Relaxed structures from a DFT study of CH2 adsorbed on Ir(111) precovered with 1.9 (Cp) per nm²

They can include metastable forms and reference structures, such as a clean host or a free molecule. Learned potentials proposed many of the starting structures, and made any amorphous part.

A slab (C16H17Ir150), relaxed in rev-vdW-DF2 with the first 100 atoms held:
183
Lattice="13.643 0 0 -6.8215 11.8152 0 0 0 27.5" pbc="T T F"
Ir 1.364 0.788 6
Ir 4.093 0.788 6
Ir 6.821 0.788 6
Ir 9.55 0.788 6
Ir 12.279 0.788 6
Ir 0 3.151 6
Ir 2.729 3.151 6
Ir 5.457 3.151 6
Ir 8.186 3.151 6
Ir 10.914 3.151 6
Ir -1.364 5.514 6
Ir 1.364 5.514 6
Ir 4.093 5.514 6
Ir 6.822 5.514 6
Ir 9.55 5.514 6
Ir -2.729 7.877 6
Ir 0 7.877 6
Ir 2.729 7.877 6
Ir 5.457 7.877 6
Ir 8.186 7.877 6
Ir -4.093 10.24 6
Ir -1.364 10.24 6
Ir 1.364 10.24 6
Ir 4.093 10.24 6
Ir 6.822 10.24 6
Ir 0 0 8.228
Ir 2.729 0 8.228
Ir 5.457 0 8.228
Ir 8.186 0 8.228
Ir 10.914 0 8.228
Ir -1.364 2.363 8.228
Ir 1.364 2.363 8.228
Ir 4.093 2.363 8.228
Ir 6.822 2.363 8.228
Ir 9.55 2.363 8.228
Ir -2.729 4.726 8.228
Ir 0 4.726 8.228
Ir 2.729 4.726 8.228
Ir 5.457 4.726 8.228
Ir 8.186 4.726 8.228
Ir -4.093 7.089 8.228
Ir -1.364 7.089 8.228
Ir 1.364 7.089 8.228
Ir 4.093 7.089 8.228
Ir 6.821 7.089 8.228
Ir -5.457 9.452 8.228
Ir -2.729 9.452 8.228
Ir 0 9.452 8.228
Ir 2.729 9.452 8.228
Ir 5.457 9.452 8.228
Ir 0 1.575 10.456
Ir 2.729 1.575 10.456
Ir 5.457 1.575 10.456
Ir 8.186 1.575 10.456
Ir 10.914 1.575 10.456
Ir -1.364 3.938 10.456
Ir 1.364 3.938 10.456
Ir 4.093 3.938 10.456
Ir 6.822 3.938 10.456
Ir 9.55 3.938 10.456
Ir -2.729 6.301 10.456
Ir 0 6.301 10.456
Ir 2.729 6.301 10.456
Ir 5.457 6.301 10.456
Ir 8.186 6.301 10.456
Ir -4.093 8.665 10.456
Ir -1.364 8.665 10.456
Ir 1.364 8.665 10.456
Ir 4.093 8.665 10.456
Ir 6.821 8.665 10.456
Ir -5.457 11.027 10.456
Ir -2.729 11.027 10.456
Ir 0 11.027 10.456
Ir 2.729 11.027 10.456
Ir 5.457 11.027 10.456
Ir 1.364 0.788 12.684
Ir 4.093 0.788 12.684
Ir 6.821 0.788 12.684
Ir 9.55 0.788 12.684
Ir 12.279 0.788 12.684
Ir 0 3.151 12.684
Ir 2.729 3.151 12.684
Ir 5.457 3.151 12.684
Ir 8.186 3.151 12.684
Ir 10.914 3.151 12.684
Ir -1.364 5.514 12.684
Ir 1.364 5.514 12.684
Ir 4.093 5.514 12.684
Ir 6.822 5.514 12.684
Ir 9.55 5.514 12.684
Ir -2.729 7.877 12.684
Ir 0 7.877 12.684
Ir 2.729 7.877 12.684
Ir 5.457 7.877 12.684
Ir 8.186 7.877 12.684
Ir -4.093 10.24 12.684
Ir -1.364 10.24 12.684
Ir 1.364 10.24 12.684
Ir 4.093 10.24 12.684
Ir 6.822 10.24 12.684
Ir 8.188 0.018 14.907
Ir 10.913 0.012 14.909
Ir 12.269 2.349 14.907
Ir 1.371 2.356 14.903
Ir 4.087 2.361 14.901
Ir 6.831 2.351 14.914
Ir 9.553 2.356 14.915
Ir -2.731 4.729 14.912
Ir 0.001 4.736 14.9
Ir 2.731 4.73 14.896
Ir 5.464 4.74 14.916
Ir 8.192 4.718 14.896
Ir -4.095 7.091 14.886
Ir -1.366 7.078 14.905
Ir 1.369 7.087 14.9
Ir 4.093 7.088 14.915
Ir 6.812 7.077 14.914
Ir 0.004 9.449 14.889
Ir 2.747 9.447 14.918
Ir 5.449 9.439 14.905
Ir -5.459 9.463 14.91
Ir -2.732 9.467 14.9
Ir -6.812 11.799 14.91
Ir -4.093 11.811 14.91
Ir -1.374 11.807 14.906
Ir -0.01 1.573 17.05
Ir -1.327 3.898 17.03
Ir -4.087 8.621 17.038
Ir 6.835 8.667 17.048
Ir 5.468 1.583 17.052
Ir 1.363 3.939 17.074
Ir 4.091 3.911 17.055
Ir 6.811 3.945 17.053
Ir 9.55 3.958 17.143
Ir 2.687 6.279 17.132
Ir 8.227 6.293 17.065
Ir -1.345 8.706 17.052
Ir 1.329 8.676 17.051
Ir -0.002 11.013 17.067
Ir 2.719 11.003 17.051
Ir 5.461 11.019 17.062
Ir 2.725 1.606 17.156
Ir -2.724 6.315 17.194
Ir -0.021 6.29 17.204
Ir 8.161 1.569 17.279
Ir 10.939 1.558 17.285
Ir 5.473 6.274 17.273
Ir 4.082 8.684 17.268
Ir -5.476 11.012 17.276
Ir -2.704 11.025 17.28
C -1.379 6.255 18.776
C 2.726 1.009 19.2
C 9.56 3.389 19.196
C 3.188 6.573 19.185
C 1.542 0.096 19.276
C 3.912 0.101 19.28
C 8.802 1.114 19.32
C 10.293 1.107 19.32
C 8.37 2.485 19.277
C 10.74 2.474 19.279
C 4.565 5.996 19.269
C 5.536 7.055 19.315
C 3.389 8.053 19.265
C 4.796 8.349 19.313
C -4.836 10.543 19.317
C -3.346 10.547 19.319
H -1.386 5.34 19.392
H -1.367 7.152 19.416
H 0.587 0.436 19.678
H 4.867 0.443 19.683
H 7.415 2.834 19.673
H 11.697 2.808 19.683
H 4.74 4.995 19.666
H 2.615 8.71 19.663
H 8.226 0.3 19.762
H 10.858 0.289 19.77
H 2.722 1.898 19.842
H 9.564 4.287 19.826
H 2.409 6.13 19.817
H 6.529 6.961 19.759
H 5.219 9.25 19.76
H -5.403 9.722 19.756
H -2.773 9.729 19.757

A slab (C16H17Ir150), relaxed in rev-vdW-DF2 with the first 100 atoms held:
183
Lattice="13.643 0 0 -6.8215 11.8152 0 0 0 27.5" pbc="T T F"
Ir 1.364 0.788 6
Ir 4.093 0.788 6
Ir 6.821 0.788 6
Ir 9.55 0.788 6
Ir 12.279 0.788 6
Ir 0 3.151 6
Ir 2.729 3.151 6
Ir 5.457 3.151 6
Ir 8.186 3.151 6
Ir 10.914 3.151 6
Ir -1.364 5.514 6
Ir 1.364 5.514 6
Ir 4.093 5.514 6
Ir 6.822 5.514 6
Ir 9.55 5.514 6
Ir -2.729 7.877 6
Ir 0 7.877 6
Ir 2.729 7.877 6
Ir 5.457 7.877 6
Ir 8.186 7.877 6
Ir -4.093 10.24 6
Ir -1.364 10.24 6
Ir 1.364 10.24 6
Ir 4.093 10.24 6
Ir 6.822 10.24 6
Ir 0 0 8.228
Ir 2.729 0 8.228
Ir 5.457 0 8.228
Ir 8.186 0 8.228
Ir 10.914 0 8.228
Ir -1.364 2.363 8.228
Ir 1.364 2.363 8.228
Ir 4.093 2.363 8.228
Ir 6.822 2.363 8.228
Ir 9.55 2.363 8.228
Ir -2.729 4.726 8.228
Ir 0 4.726 8.228
Ir 2.729 4.726 8.228
Ir 5.457 4.726 8.228
Ir 8.186 4.726 8.228
Ir -4.093 7.089 8.228
Ir -1.364 7.089 8.228
Ir 1.364 7.089 8.228
Ir 4.093 7.089 8.228
Ir 6.821 7.089 8.228
Ir -5.457 9.452 8.228
Ir -2.729 9.452 8.228
Ir 0 9.452 8.228
Ir 2.729 9.452 8.228
Ir 5.457 9.452 8.228
Ir 0 1.575 10.456
Ir 2.729 1.575 10.456
Ir 5.457 1.575 10.456
Ir 8.186 1.575 10.456
Ir 10.914 1.575 10.456
Ir -1.364 3.938 10.456
Ir 1.364 3.938 10.456
Ir 4.093 3.938 10.456
Ir 6.822 3.938 10.456
Ir 9.55 3.938 10.456
Ir -2.729 6.301 10.456
Ir 0 6.301 10.456
Ir 2.729 6.301 10.456
Ir 5.457 6.301 10.456
Ir 8.186 6.301 10.456
Ir -4.093 8.665 10.456
Ir -1.364 8.665 10.456
Ir 1.364 8.665 10.456
Ir 4.093 8.665 10.456
Ir 6.821 8.665 10.456
Ir -5.457 11.027 10.456
Ir -2.729 11.027 10.456
Ir 0 11.027 10.456
Ir 2.729 11.027 10.456
Ir 5.457 11.027 10.456
Ir 1.364 0.788 12.684
Ir 4.093 0.788 12.684
Ir 6.821 0.788 12.684
Ir 9.55 0.788 12.684
Ir 12.279 0.788 12.684
Ir 0 3.151 12.684
Ir 2.729 3.151 12.684
Ir 5.457 3.151 12.684
Ir 8.186 3.151 12.684
Ir 10.914 3.151 12.684
Ir -1.364 5.514 12.684
Ir 1.364 5.514 12.684
Ir 4.093 5.514 12.684
Ir 6.822 5.514 12.684
Ir 9.55 5.514 12.684
Ir -2.729 7.877 12.684
Ir 0 7.877 12.684
Ir 2.729 7.877 12.684
Ir 5.457 7.877 12.684
Ir 8.186 7.877 12.684
Ir -4.093 10.24 12.684
Ir -1.364 10.24 12.684
Ir 1.364 10.24 12.684
Ir 4.093 10.24 12.684
Ir 6.822 10.24 12.684
Ir 2.733 0 14.911
Ir 10.907 0.002 14.91
Ir -1.351 2.362 14.871
Ir 1.381 2.357 14.917
Ir 4.082 2.353 14.907
Ir 6.808 2.37 14.877
Ir 9.549 2.356 14.892
Ir -2.725 4.724 14.881
Ir -0.001 4.74 14.912
Ir 2.735 4.728 14.897
Ir 5.455 4.742 14.908
Ir 8.183 4.743 14.905
Ir -1.35 7.083 14.903
Ir 1.364 7.091 14.915
Ir 4.09 7.079 14.938
Ir 6.818 7.087 14.912
Ir 9.534 7.082 14.908
Ir 0.025 9.441 14.91
Ir 5.455 9.444 14.9
Ir 8.181 9.449 14.911
Ir -2.724 9.466 14.914
Ir 2.721 9.451 14.924
Ir -6.814 11.809 14.899
Ir -1.373 11.802 14.907
Ir 1.378 11.809 14.914
Ir -0.052 1.585 17.045
Ir 5.51 1.584 17.041
Ir 6.835 3.886 17.038
Ir -4.056 8.639 17.037
Ir -1.377 8.667 17.043
Ir 4.1 8.695 17.039
Ir -1.395 3.907 17.067
Ir 1.363 3.914 17.051
Ir 4.083 3.932 17.064
Ir 9.57 3.962 17.067
Ir -2.735 6.273 17.058
Ir 2.723 6.255 17.138
Ir 6.813 8.681 17.144
Ir -5.477 11.026 17.139
Ir -0.016 11.009 17.067
Ir 5.487 11.015 17.07
Ir 8.164 1.584 17.169
Ir 10.937 1.595 17.178
Ir 2.717 1.596 17.264
Ir -0.041 6.258 17.266
Ir 5.447 6.28 17.264
Ir 8.223 6.288 17.28
Ir 1.363 8.662 17.276
Ir -2.71 11.006 17.275
Ir 2.733 11.015 17.346
C 9.547 0.926 18.452
H 2.896 10.529 18.845
C 2.193 6.507 19.192
C 6.832 8.085 19.191
C -4.972 11.311 19.189
C 2.044 0.978 19.269
C 3.448 1.282 19.308
C 6.096 5.803 19.306
C 7.586 5.809 19.312
C 0.805 5.953 19.265
C -0.146 7.032 19.309
C 5.652 7.17 19.264
C 8.021 7.18 19.274
C 2.013 7.987 19.278
C 0.614 8.312 19.317
C -3.59 10.741 19.273
C -2.626 11.808 19.31
H 9.555 1.005 19.544
H 1.266 1.632 19.664
H 3.871 2.188 19.742
H 0.606 4.955 19.659
H 5.528 4.981 19.743
H 8.16 4.991 19.749
H -1.145 6.951 19.738
H 4.703 7.508 19.679
H 8.974 7.518 19.684
H 2.782 8.635 19.697
H -3.403 9.748 19.685
H 2.947 6.045 19.842
H 6.817 8.967 19.843
H 0.21 9.22 19.768
H -5.743 10.876 19.837
H -1.631 11.728 19.75

A slab (C16H17Ir150), relaxed in rev-vdW-DF2 with the first 100 atoms held:
183
Lattice="13.643 0 0 -6.8215 11.8152 0 0 0 27.5" pbc="T T F"
Ir 1.364 0.788 6
Ir 4.093 0.788 6
Ir 6.821 0.788 6
Ir 9.55 0.788 6
Ir 12.279 0.788 6
Ir 0 3.151 6
Ir 2.729 3.151 6
Ir 5.457 3.151 6
Ir 8.186 3.151 6
Ir 10.914 3.151 6
Ir -1.364 5.514 6
Ir 1.364 5.514 6
Ir 4.093 5.514 6
Ir 6.822 5.514 6
Ir 9.55 5.514 6
Ir -2.729 7.877 6
Ir 0 7.877 6
Ir 2.729 7.877 6
Ir 5.457 7.877 6
Ir 8.186 7.877 6
Ir -4.093 10.24 6
Ir -1.364 10.24 6
Ir 1.364 10.24 6
Ir 4.093 10.24 6
Ir 6.822 10.24 6
Ir 0 0 8.228
Ir 2.729 0 8.228
Ir 5.457 0 8.228
Ir 8.186 0 8.228
Ir 10.914 0 8.228
Ir -1.364 2.363 8.228
Ir 1.364 2.363 8.228
Ir 4.093 2.363 8.228
Ir 6.822 2.363 8.228
Ir 9.55 2.363 8.228
Ir -2.729 4.726 8.228
Ir 0 4.726 8.228
Ir 2.729 4.726 8.228
Ir 5.457 4.726 8.228
Ir 8.186 4.726 8.228
Ir -4.093 7.089 8.228
Ir -1.364 7.089 8.228
Ir 1.364 7.089 8.228
Ir 4.093 7.089 8.228
Ir 6.821 7.089 8.228
Ir -5.457 9.452 8.228
Ir -2.729 9.452 8.228
Ir 0 9.452 8.228
Ir 2.729 9.452 8.228
Ir 5.457 9.452 8.228
Ir 0 1.575 10.456
Ir 2.729 1.575 10.456
Ir 5.457 1.575 10.456
Ir 8.186 1.575 10.456
Ir 10.914 1.575 10.456
Ir -1.364 3.938 10.456
Ir 1.364 3.938 10.456
Ir 4.093 3.938 10.456
Ir 6.822 3.938 10.456
Ir 9.55 3.938 10.456
Ir -2.729 6.301 10.456
Ir 0 6.301 10.456
Ir 2.729 6.301 10.456
Ir 5.457 6.301 10.456
Ir 8.186 6.301 10.456
Ir -4.093 8.665 10.456
Ir -1.364 8.665 10.456
Ir 1.364 8.665 10.456
Ir 4.093 8.665 10.456
Ir 6.821 8.665 10.456
Ir -5.457 11.027 10.456
Ir -2.729 11.027 10.456
Ir 0 11.027 10.456
Ir 2.729 11.027 10.456
Ir 5.457 11.027 10.456
Ir 1.364 0.788 12.684
Ir 4.093 0.788 12.684
Ir 6.821 0.788 12.684
Ir 9.55 0.788 12.684
Ir 12.279 0.788 12.684
Ir 0 3.151 12.684
Ir 2.729 3.151 12.684
Ir 5.457 3.151 12.684
Ir 8.186 3.151 12.684
Ir 10.914 3.151 12.684
Ir -1.364 5.514 12.684
Ir 1.364 5.514 12.684
Ir 4.093 5.514 12.684
Ir 6.822 5.514 12.684
Ir 9.55 5.514 12.684
Ir -2.729 7.877 12.684
Ir 0 7.877 12.684
Ir 2.729 7.877 12.684
Ir 5.457 7.877 12.684
Ir 8.186 7.877 12.684
Ir -4.093 10.24 12.684
Ir -1.364 10.24 12.684
Ir 1.364 10.24 12.684
Ir 4.093 10.24 12.684
Ir 6.822 10.24 12.684
Ir 2.725 0.002 14.908
Ir 5.452 0.003 14.894
Ir 8.187 0.018 14.905
Ir 10.914 0.012 14.908
Ir 12.27 2.348 14.91
Ir 1.38 2.354 14.912
Ir 4.076 2.364 14.915
Ir 6.831 2.351 14.917
Ir 9.552 2.358 14.913
Ir -2.732 4.732 14.911
Ir 0 4.736 14.899
Ir 2.731 4.73 14.896
Ir 5.464 4.74 14.916
Ir 8.193 4.721 14.897
Ir -4.095 7.091 14.884
Ir -1.366 7.079 14.905
Ir 1.369 7.087 14.9
Ir 4.092 7.089 14.915
Ir 6.812 7.077 14.914
Ir 0.005 9.45 14.89
Ir 2.746 9.448 14.92
Ir 5.449 9.439 14.906
Ir -5.465 9.464 14.919
Ir -2.734 9.46 14.895
Ir -6.81 11.804 14.902
Ir -0.013 1.573 17.044
Ir -1.327 3.901 17.028
Ir -4.085 8.622 17.047
Ir 2.719 11.004 17.049
Ir 5.468 1.581 17.054
Ir 4.091 3.924 17.057
Ir 6.813 3.949 17.053
Ir 1.361 3.953 17.071
Ir 9.55 3.957 17.142
Ir 2.684 6.284 17.134
Ir 8.226 6.293 17.066
Ir -1.354 8.711 17.057
Ir 1.325 8.68 17.051
Ir 6.837 8.667 17.054
Ir -2.705 11.014 17.145
Ir -0.013 11.019 17.067
Ir 5.459 11.019 17.057
Ir -2.726 6.318 17.197
Ir -0.022 6.289 17.206
Ir 2.73 1.604 17.278
Ir 8.156 1.57 17.277
Ir 10.94 1.558 17.281
Ir 5.473 6.278 17.275
Ir 4.081 8.686 17.268
Ir -5.467 10.996 17.277
C -1.381 6.25 18.778
C 9.561 3.386 19.194
C 3.184 6.579 19.187
C -3.206 11.307 19.193
C 3.415 0.972 19.275
C 8.801 1.111 19.317
C 10.291 1.103 19.317
C 2.008 1.271 19.316
C 8.37 2.483 19.276
C 10.741 2.469 19.276
C 4.56 6.001 19.271
C 5.533 7.059 19.316
C 3.387 8.059 19.266
C 4.794 8.354 19.313
C -4.584 10.729 19.274
C -5.553 11.792 19.317
H -1.39 5.332 19.389
H -1.372 7.146 19.419
H 4.187 1.63 19.676
H 7.417 2.832 19.674
H 11.697 2.802 19.683
H 4.735 5 19.668
H 2.613 8.718 19.665
H -4.758 9.729 19.674
H 8.223 0.298 19.759
H 10.855 0.284 19.766
H 1.584 2.174 19.757
H 9.566 4.283 19.826
H 2.405 6.139 19.82
H 6.525 6.965 19.761
H 5.219 9.253 19.76
H -2.43 10.862 19.828
H -6.545 11.702 19.763

A slab (C16H17Ir150), relaxed in rev-vdW-DF2 with the first 100 atoms held:
183
Lattice="13.643 0 0 -6.8215 11.8152 0 0 0 27.5" pbc="T T F"
Ir 1.364 0.788 6
Ir 4.093 0.788 6
Ir 6.821 0.788 6
Ir 9.55 0.788 6
Ir 12.279 0.788 6
Ir 0 3.151 6
Ir 2.729 3.151 6
Ir 5.457 3.151 6
Ir 8.186 3.151 6
Ir 10.914 3.151 6
Ir -1.364 5.514 6
Ir 1.364 5.514 6
Ir 4.093 5.514 6
Ir 6.822 5.514 6
Ir 9.55 5.514 6
Ir -2.729 7.877 6
Ir 0 7.877 6
Ir 2.729 7.877 6
Ir 5.457 7.877 6
Ir 8.186 7.877 6
Ir -4.093 10.24 6
Ir -1.364 10.24 6
Ir 1.364 10.24 6
Ir 4.093 10.24 6
Ir 6.822 10.24 6
Ir 0 0 8.228
Ir 2.729 0 8.228
Ir 5.457 0 8.228
Ir 8.186 0 8.228
Ir 10.914 0 8.228
Ir -1.364 2.363 8.228
Ir 1.364 2.363 8.228
Ir 4.093 2.363 8.228
Ir 6.822 2.363 8.228
Ir 9.55 2.363 8.228
Ir -2.729 4.726 8.228
Ir 0 4.726 8.228
Ir 2.729 4.726 8.228
Ir 5.457 4.726 8.228
Ir 8.186 4.726 8.228
Ir -4.093 7.089 8.228
Ir -1.364 7.089 8.228
Ir 1.364 7.089 8.228
Ir 4.093 7.089 8.228
Ir 6.821 7.089 8.228
Ir -5.457 9.452 8.228
Ir -2.729 9.452 8.228
Ir 0 9.452 8.228
Ir 2.729 9.452 8.228
Ir 5.457 9.452 8.228
Ir 0 1.575 10.456
Ir 2.729 1.575 10.456
Ir 5.457 1.575 10.456
Ir 8.186 1.575 10.456
Ir 10.914 1.575 10.456
Ir -1.364 3.938 10.456
Ir 1.364 3.938 10.456
Ir 4.093 3.938 10.456
Ir 6.822 3.938 10.456
Ir 9.55 3.938 10.456
Ir -2.729 6.301 10.456
Ir 0 6.301 10.456
Ir 2.729 6.301 10.456
Ir 5.457 6.301 10.456
Ir 8.186 6.301 10.456
Ir -4.093 8.665 10.456
Ir -1.364 8.665 10.456
Ir 1.364 8.665 10.456
Ir 4.093 8.665 10.456
Ir 6.821 8.665 10.456
Ir -5.457 11.027 10.456
Ir -2.729 11.027 10.456
Ir 0 11.027 10.456
Ir 2.729 11.027 10.456
Ir 5.457 11.027 10.456
Ir 1.364 0.788 12.684
Ir 4.093 0.788 12.684
Ir 6.821 0.788 12.684
Ir 9.55 0.788 12.684
Ir 12.279 0.788 12.684
Ir 0 3.151 12.684
Ir 2.729 3.151 12.684
Ir 5.457 3.151 12.684
Ir 8.186 3.151 12.684
Ir 10.914 3.151 12.684
Ir -1.364 5.514 12.684
Ir 1.364 5.514 12.684
Ir 4.093 5.514 12.684
Ir 6.822 5.514 12.684
Ir 9.55 5.514 12.684
Ir -2.729 7.877 12.684
Ir 0 7.877 12.684
Ir 2.729 7.877 12.684
Ir 5.457 7.877 12.684
Ir 8.186 7.877 12.684
Ir -4.093 10.24 12.684
Ir -1.364 10.24 12.684
Ir 1.364 10.24 12.684
Ir 4.093 10.24 12.684
Ir 6.822 10.24 12.684
Ir 4.081 2.348 14.907
Ir 1.377 2.353 14.911
Ir 6.816 2.376 14.916
Ir 9.555 2.365 14.915
Ir 12.273 2.353 14.902
Ir -0.005 4.734 14.902
Ir 2.728 4.733 14.895
Ir 5.472 4.714 14.907
Ir 8.182 4.729 14.912
Ir 10.909 4.72 14.898
Ir -1.37 7.089 14.885
Ir 1.366 7.08 14.9
Ir 4.093 7.095 14.893
Ir 6.831 7.082 14.915
Ir 9.536 7.084 14.922
Ir -5.456 9.453 14.9
Ir -2.728 9.466 14.914
Ir -0.002 9.454 14.882
Ir 2.736 9.469 14.899
Ir 5.46 9.47 14.908
Ir -4.092 11.814 14.912
Ir -1.378 11.81 14.902
Ir 1.379 11.809 14.912
Ir 4.094 11.813 14.914
Ir 6.819 11.798 14.928
Ir -0.002 1.604 17.037
Ir 5.465 1.582 17.048
Ir 8.15 1.558 17.036
Ir 1.364 3.906 17.048
Ir 5.397 6.314 17.047
Ir 4.085 8.627 17.042
Ir 10.924 1.598 17.144
Ir -1.363 3.946 17.078
Ir 9.571 3.941 17.137
Ir 4.074 3.95 17.064
Ir -2.669 6.31 17.054
Ir -4.087 8.645 17.058
Ir -1.339 8.647 17.068
Ir 1.345 8.697 17.05
Ir 6.826 8.665 17.063
Ir -5.458 10.999 17.14
Ir -0.003 11.003 17.064
Ir 0.005 6.301 17.207
Ir 2.719 6.294 17.202
Ir 2.725 1.594 17.283
Ir 6.8 3.921 17.272
Ir 8.19 6.329 17.267
Ir -2.7 10.992 17.279
Ir 2.688 11.024 17.277
Ir 5.464 11.01 17.274
C 1.364 6.269 18.776
C 10.893 1.006 19.191
C 9.064 4.228 19.188
C -4.951 11.294 19.195
C 9.706 0.095 19.272
C 12.075 0.094 19.27
C 2.069 0.962 19.277
C 3.476 1.26 19.315
C 7.684 3.655 19.27
C 6.717 4.72 19.308
C 8.868 5.708 19.269
C 7.463 6.011 19.308
C 3.325 10.541 19.314
C 4.815 10.541 19.314
C -3.571 10.721 19.277
C -2.604 11.784 19.316
H 1.356 5.357 19.396
H 1.364 7.171 19.409
H 8.752 0.43 19.682
H 13.021 0.439 19.684
H 1.311 1.628 19.694
H 7.499 2.661 19.682
H 9.645 6.364 19.665
H 7.039 6.914 19.747
H -3.388 9.723 19.678
H 10.902 1.888 19.843
H 3.897 2.164 19.759
H 9.837 3.793 19.833
H 5.724 4.638 19.751
H 2.753 9.724 19.754
H 5.385 9.723 19.756
H -5.71 10.842 19.846
H -1.608 11.692 19.753

A slab (C15H15Ir150), relaxed in rev-vdW-DF2 with the first 100 atoms held:
180
Lattice="13.643 0 0 -6.8215 11.8152 0 0 0 27.5" pbc="T T F"
Ir 1.364 0.788 6
Ir 4.093 0.788 6
Ir 6.821 0.788 6
Ir 9.55 0.788 6
Ir 12.279 0.788 6
Ir 0 3.151 6
Ir 2.729 3.151 6
Ir 5.457 3.151 6
Ir 8.186 3.151 6
Ir 10.914 3.151 6
Ir -1.364 5.514 6
Ir 1.364 5.514 6
Ir 4.093 5.514 6
Ir 6.822 5.514 6
Ir 9.55 5.514 6
Ir -2.729 7.877 6
Ir 0 7.877 6
Ir 2.729 7.877 6
Ir 5.457 7.877 6
Ir 8.186 7.877 6
Ir -4.093 10.24 6
Ir -1.364 10.24 6
Ir 1.364 10.24 6
Ir 4.093 10.24 6
Ir 6.822 10.24 6
Ir 0 0 8.228
Ir 2.729 0 8.228
Ir 5.457 0 8.228
Ir 8.186 0 8.228
Ir 10.914 0 8.228
Ir -1.364 2.363 8.228
Ir 1.364 2.363 8.228
Ir 4.093 2.363 8.228
Ir 6.822 2.363 8.228
Ir 9.55 2.363 8.228
Ir -2.729 4.726 8.228
Ir 0 4.726 8.228
Ir 2.729 4.726 8.228
Ir 5.457 4.726 8.228
Ir 8.186 4.726 8.228
Ir -4.093 7.089 8.228
Ir -1.364 7.089 8.228
Ir 1.364 7.089 8.228
Ir 4.093 7.089 8.228
Ir 6.821 7.089 8.228
Ir -5.457 9.452 8.228
Ir -2.729 9.452 8.228
Ir 0 9.452 8.228
Ir 2.729 9.452 8.228
Ir 5.457 9.452 8.228
Ir 0 1.575 10.456
Ir 2.729 1.575 10.456
Ir 5.457 1.575 10.456
Ir 8.186 1.575 10.456
Ir 10.914 1.575 10.456
Ir -1.364 3.938 10.456
Ir 1.364 3.938 10.456
Ir 4.093 3.938 10.456
Ir 6.822 3.938 10.456
Ir 9.55 3.938 10.456
Ir -2.729 6.301 10.456
Ir 0 6.301 10.456
Ir 2.729 6.301 10.456
Ir 5.457 6.301 10.456
Ir 8.186 6.301 10.456
Ir -4.093 8.665 10.456
Ir -1.364 8.665 10.456
Ir 1.364 8.665 10.456
Ir 4.093 8.665 10.456
Ir 6.821 8.665 10.456
Ir -5.457 11.027 10.456
Ir -2.729 11.027 10.456
Ir 0 11.027 10.456
Ir 2.729 11.027 10.456
Ir 5.457 11.027 10.456
Ir 1.364 0.788 12.684
Ir 4.093 0.788 12.684
Ir 6.821 0.788 12.684
Ir 9.55 0.788 12.684
Ir 12.279 0.788 12.684
Ir 0 3.151 12.684
Ir 2.729 3.151 12.684
Ir 5.457 3.151 12.684
Ir 8.186 3.151 12.684
Ir 10.914 3.151 12.684
Ir -1.364 5.514 12.684
Ir 1.364 5.514 12.684
Ir 4.093 5.514 12.684
Ir 6.822 5.514 12.684
Ir 9.55 5.514 12.684
Ir -2.729 7.877 12.684
Ir 0 7.877 12.684
Ir 2.729 7.877 12.684
Ir 5.457 7.877 12.684
Ir 8.186 7.877 12.684
Ir -4.093 10.24 12.684
Ir -1.364 10.24 12.684
Ir 1.364 10.24 12.684
Ir 4.093 10.24 12.684
Ir 6.822 10.24 12.684
Ir 2.731 0.002 14.914
Ir 10.915 -0.001 14.916
Ir 1.378 2.353 14.918
Ir 4.084 2.35 14.905
Ir 6.817 2.375 14.919
Ir 9.555 2.364 14.917
Ir 12.272 2.353 14.902
Ir -0.006 4.72 14.893
Ir 2.733 4.719 14.886
Ir 5.477 4.713 14.907
Ir 8.182 4.728 14.912
Ir 10.903 4.717 14.899
Ir -1.372 7.087 14.893
Ir 1.365 7.09 14.887
Ir 4.098 7.093 14.901
Ir 6.836 7.084 14.91
Ir 9.533 7.086 14.918
Ir -5.457 9.459 14.9
Ir -2.727 9.471 14.916
Ir 0.001 9.458 14.883
Ir 2.733 9.474 14.904
Ir 5.46 9.473 14.909
Ir -1.378 11.812 14.905
Ir 1.378 11.809 14.914
Ir 6.82 11.803 14.935
Ir -0.001 1.62 17.041
Ir 5.467 1.581 17.05
Ir 8.15 1.554 17.039
Ir 5.418 6.318 17.048
Ir 4.087 8.625 17.046
Ir 10.922 1.597 17.144
Ir 9.571 3.943 17.14
Ir -1.355 3.954 17.073
Ir 1.363 3.968 17.076
Ir 4.067 3.962 17.063
Ir -2.691 6.314 17.055
Ir 0.002 6.303 17.083
Ir 2.72 6.301 17.074
Ir -4.087 8.648 17.059
Ir -1.342 8.649 17.072
Ir 1.345 8.643 17.069
Ir 6.826 8.668 17.064
Ir -5.457 11.007 17.142
Ir -0.002 10.995 17.064
Ir 2.721 1.611 17.279
Ir 6.798 3.923 17.273
Ir 8.19 6.333 17.27
Ir -2.703 11.001 17.279
Ir 2.686 11.013 17.272
Ir 5.467 11.017 17.272
C 10.888 1.003 19.191
C 9.063 4.228 19.19
C -4.951 11.31 19.195
C 9.704 0.091 19.27
C 12.072 0.094 19.27
C 2.068 0.98 19.274
C 3.475 1.279 19.314
C 7.683 3.655 19.272
C 6.717 4.72 19.309
C 8.867 5.708 19.273
C 7.463 6.011 19.312
C 3.326 10.537 19.31
C 4.815 10.54 19.311
C -3.571 10.739 19.278
C -2.604 11.803 19.315
H 8.749 0.422 19.68
H 13.018 0.441 19.685
H 1.311 1.647 19.69
H 7.498 2.661 19.683
H 9.644 6.363 19.671
H -3.387 9.742 19.682
H 2.753 9.717 19.746
H 10.895 1.885 19.844
H 3.894 2.182 19.758
H 9.837 3.793 19.835
H 5.723 4.638 19.752
H 7.039 6.914 19.752
H 5.387 9.723 19.753
H -5.709 10.859 19.848
H -1.609 11.711 19.75
